DFT results

According to HSE06, Si substituting for Ge in Hf3Ru4Ge (space group Pmmm) (1 in 4) (remark: doubtful: it includes the strain energy of another functional's geometry) has a ΔE_sub of -0.45 eV.
At the HSE06 level, a (001) slab of Pd4Te (space group P-42_1c) (8.6 Å thin film) shows a work function Φ of 4.82 eV.